Simulation summary

PBE predicts that hafnium titanium zirconium oxide (HfTiZr₂O₈) (#71) (remark: doubtful) has an orientationally averaged effective hole mass (harmonic average) of 2.236 m0.
WC predicts that manganese telluride (MnTe) (#63) has a net spin moment of 0.00 μ_B/atom.
PBEsol predicts that Al₄Sb₃P (#215) has an orientationally averaged effective hole mass (harmonic average) of 0.197 m0.
r²SCAN predicts that orthorhombic ZnSiN₂ (#33) (ε_biax = +1% in the (001) plane, all other strains zero) has a nearest-neighbor distance averaged over all atoms of 1.824 Å, a min. Si–1NN distance of 1.743 Å and a maximum distance from Si to its first-shell neighbors of 1.762 Å.
r²SCAN gives yttrium scandium aluminum nitride (YSc₃AlN₅) (#160) a cell volume per atom of 11.4 Å³ per atom.
HSE06@PBE predicts that LuCs₃Cl₃Br₃ (#160) (at 1 GPa) has a calculated lowest direct band-gap energy E_dir of 5.689 eV.
PBE predicts that lanthanum copper silicide (LaCu₂Si₂) (#139) has a bulk resistivity × MFP, c direction of 14.33 10⁻¹⁶ Ω m².
PET-OMat-S (machine-learned potential) predicts that GeSiCSn (Pmm2) has an E_form of 0.42 eV/atom.
MACE-MPA-0+D3(BJ) (machine-learned potential) gives indium gallium aluminum selenide (InGa₂AlSe₆) (#8) (remark: doubtful: it relaxed to a cell whose proportions differ from the given one's by over 8%; without LO-TO splitting) a highest-frequency Γ mode without LO–TO splitting of 274 1/cm.
Measurements on unstrained WO3 (P21/c) find a smallest direct gap of 3.5 eV (direct optical gap, photoelectrochemical). r²SCAN predicts that tungsten oxide (WO₃) (#221) (-3% strain applied along the [110] axis) has a calculated lowest direct band-gap energy E_dir of 1.470 eV.
r²SCAN gives lead tin zirconium oxide (Pb₂SnZrO₆) (#123) (remark: doubtful) an orientationally averaged effective hole mass (harmonic average) of 1.638 m0.
AM05 gives SnSi₄Ge₅ (#82) an E_form of 0.03 eV/atom.
PET-OMAD-S (machine-learned potential) predicts that LiMg2Pt (Fm-3m) (-0.5% biaxial strain in the (001) plane) (remark: without LO-TO splitting) has a highest-frequency Γ mode without LO–TO splitting of 362 1/cm.
PBE predicts that sodium lithium tantalum oxide (NaLiTa₂O₆) (#123) (remark: doubtful: it includes the strain energy of another functional's geometry) has an E_form of -2.70 eV/atom.
EAM (force field) predicts that intermetallic WAg (#221) (at 8 GPa) (remark: without LO-TO splitting) has a highest-frequency Γ mode without LO–TO splitting of 203 1/cm.
HSE06@PBE predicts that orthorhombic NaBF₄ ([010], [001] shear strain component = +1.2%) has a calculated VBM–CBM gap of 10.28 eV.
PET-OMAD-S (machine-learned potential) predicts that scandium indium aluminum nitride (ScInAlN₃) (#156) has a G_VRH of 120.0 GPa, a Hill Young's modulus EH of 302.5 GPa, a C11 of 388.7 GPa, a C12 of 135.9 GPa, a C13 of 102.0 GPa and a C33 of 431.7 GPa.
r²SCAN gives tin germanide (SnGe) (#119) a wavenumber of the lowest-lying optical phonon at the Brillouin zone centre (negative if imaginary) of 44.52 1/cm.
PBEsol gives vanadium silicide (VSi₂) (#70) a DOS near EF (about ±0.2 eV) of 0.498 states/eV per atom.
GLLB-SC gives a two-dimensional (2D) nanosheet of ZnGeBr₆ a calculated lowest direct band-gap energy E_dir of 2.792 eV.
GW (G0W0@PBE) predicts that W2SSe3 (P3m1) (-0.5% uniaxial strain along [1-100]) has a calculated VBM–CBM gap of 1.19 eV.
WC gives beryllium cobalt oxide (BeCo₃O₄) (#121) (remark: not the ground state) a net spin moment of 1.06 μ_B/atom.
PBEsol predicts that lithium tantalum oxide (Li₇TaO₆) (#146) (+0.75% strain applied along the [11̄00] axis) (remark: doubtful) has an electron effective mass m* of 2.48 m0.
PBE+D3(BJ) predicts that GaIn₃TeSe₃ (#8) (+1% strain applied along the [001] axis) has an a-axis lattice constant of 16.84 Å, a b-axis length of 4.018 Å, a lattice parameter c of 7.062 Å, a crystal density of 5.476 g/cc, a nearest-neighbor distance averaged over all atoms of 2.627 Å and a min. Ga–1NN distance of 2.534 Å.